First-principles data

Calculations on NiCN2 (P-6m2) with DFT-PBEsol yield a lattice constant a of 3.054 Å, a length of lattice vector c of 9.186 Å, a crystallographic density D_x of 4.418 g cm⁻³, a mean distance to the closest neighbouring atom of 1.440 Å, a minimum first-shell distance around C of 1.235 Å and a first-shell C bond distance (max.) of 1.240 Å.

With DFT (r2SCAN), we obtain for orthorhombic Hf₂ZrPt₃Zn₃ (Amm2) a crystallographic density D_x of 13.22 g cm⁻³, a mean distance to the closest neighbouring atom of 2.667 Å, a lattice constant a of 3.502 Å, a b lattice parameter of 12.39 Å, a length of lattice vector c of 7.117 Å and an average distance between Zr and its 11 nearest neighbours of 2.932 Å.